ordered TiS₁.₅Te₀.₅ (P3m1) | r2SCAN+rVV10 | elastic constant C33: 39.03 GPa | elastic constant C44: 5.98 GPa | Poisson's ratio (Hill average): 0.275
ZnHgS2 (P3m1) | LDA | elastic constant C33: 140.5 GPa | elastic constant C44: 19.95 GPa | Poisson's ratio (Hill average): 0.356 | longitudinal speed of sound in a polycrystal: 4.025 km/s | transverse speed of sound in a polycrystal: 1.903 km/s | elastic Debye temperature: 229.1 K
Nb₄Mo (I4/m) | PBEsol | elastic constant C33: 297.9 GPa | elastic constant C44: 26.44 GPa | Drude plasma energy (mean over directions): 7.720 eV | Drude plasma energy (in the basal plane): 7.414 eV | Drude plasma energy (along c): 8.297 eV | resistivity times mean free path, ρλ (mean over directions): 5.230 10⁻¹⁶ Ω m²
CaAu₂Al (P6₃/mmc) | PBEsol | elastic constant C33: 71.00 GPa | elastic constant C44: 40.13 GPa | Poisson's ratio (Hill average): 0.281 | longitudinal speed of sound in a polycrystal: 3.558 km/s | transverse speed of sound in a polycrystal: 1.965 km/s | elastic Debye temperature: 239.5 K
PdCu₂Sn₄ (R3̄m) | HSE06 | elastic constant C33: 131.3 GPa | elastic constant C44: 35.02 GPa | Poisson's ratio (Hill average): 0.340 | longitudinal speed of sound in a polycrystal: 3.820 km/s | transverse speed of sound in a polycrystal: 1.882 km/s | elastic Debye temperature: 229.6 K
SrGaAlSe₄ (P4/nbm) | Hartree-Fock | elastic constant C33: 96.83 GPa | elastic constant C44: 16.57 GPa | Poisson's ratio (Hill average): 0.247 | longitudinal speed of sound in a polycrystal: 3.575 km/s | transverse speed of sound in a polycrystal: 2.071 km/s | elastic Debye temperature: 219.5 K
BaAg₂Si₂ (I4/mmm) | r²SCAN | elastic constant C33: 115.9 GPa | elastic constant C44: 50.95 GPa | Poisson's ratio (Hill average): 0.260 | longitudinal speed of sound in a polycrystal: 4.452 km/s | transverse speed of sound in a polycrystal: 2.536 km/s | elastic Debye temperature: 300.5 K
YZrCu₂Ga₂ (P6̄m2) | PBEsol | elastic constant C33: 124.6 GPa | elastic constant C44: 59.19 GPa | Drude plasma energy (mean over directions): 3.219 eV | Drude plasma energy (in the basal plane): 3.357 eV | Drude plasma energy (along c): 2.921 eV | resistivity times mean free path, ρλ (mean over directions): 15.30 10⁻¹⁶ Ω m²
Zr₄RuPd (P4/mmm) | PBEsol | elastic constant C33: 174.1 GPa | elastic constant C44: 68.17 GPa | Drude plasma energy (mean over directions): 4.158 eV | Drude plasma energy (in the basal plane): 4.533 eV | Drude plasma energy (along c): 3.281 eV | resistivity times mean free path, ρλ (mean over directions): 11.84 10⁻¹⁶ Ω m²
LaTi₂Si₂C (P4/mmm) | PBEsol | elastic constant C33: 239.7 GPa | elastic constant C44: 93.77 GPa | Poisson's ratio (Hill average): 0.213 | longitudinal speed of sound in a polycrystal: 7.273 km/s | transverse speed of sound in a polycrystal: 4.391 km/s | elastic Debye temperature: 567.8 K
Cd₂CoSn (P6₃/mmc) | r²SCAN | elastic constant C33: 138.5 GPa | elastic constant C44: 40.46 GPa | Poisson's ratio (Hill average): 0.317 | longitudinal speed of sound in a polycrystal: 4.062 km/s | transverse speed of sound in a polycrystal: 2.105 km/s | elastic Debye temperature: 264.1 K
NbTi5C6 (P-3m1) | PBEsol | elastic constant C33: 502.4 GPa | elastic constant C44: 202.2 GPa | Poisson's ratio (Hill average): 0.216 | longitudinal speed of sound in a polycrystal: 9.809 km/s | transverse speed of sound in a polycrystal: 5.904 km/s | elastic Debye temperature: 899.5 K
ScHf₂B₆ (P6/mmm) | r²SCAN | elastic constant C33: 457.2 GPa | elastic constant C44: 250.0 GPa | Poisson's ratio (Hill average): 0.118 | longitudinal speed of sound in a polycrystal: 8.085 km/s | transverse speed of sound in a polycrystal: 5.320 km/s | elastic Debye temperature: 807.5 K
Ag₂GaBTe₄ (I4̄) | r²SCAN | elastic constant C33: 65.81 GPa | elastic constant C44: 26.47 GPa | highest zone-centre vibration of the computed cell: 483.9 cm⁻¹ | Poisson's ratio (Hill average): 0.328 | longitudinal speed of sound in a polycrystal: 3.632 km/s | transverse speed of sound in a polycrystal: 1.836 km/s
P2Te2S (R-3m) | rVV10 | elastic constant C33: 45.24 GPa | elastic constant C44: 15.27 GPa | Poisson's ratio (Hill average): 0.243 | longitudinal speed of sound in a polycrystal: 3.917 km/s | transverse speed of sound in a polycrystal: 2.282 km/s | elastic Debye temperature: 259.7 K
Ti₃Ru₄Cu (R3̄m) | PBEsol | elastic constant C33: 385.3 GPa | elastic constant C44: 91.16 GPa | Poisson's ratio (Hill average): 0.320 | longitudinal speed of sound in a polycrystal: 6.228 km/s | transverse speed of sound in a polycrystal: 3.208 km/s | elastic Debye temperature: 447.1 K